Crystal, Case, Method, Remark, a [angstrom], b [angstrom], Lattice constant c [angstrom]
Ge-doped polar orthorhombic (Pca2_1) Hf₀.₅Zr₀.₅O₂ with Ge on 3.12% of the cation sites and uncompensated vacancies on 3.12% of the O sites, "fully relaxed Zr₁₆Hf₁₅GeO₆₂ supercell, one special quasi-random structure", r2SCAN, not checked against measurements, 5.275, 5.046, 5.090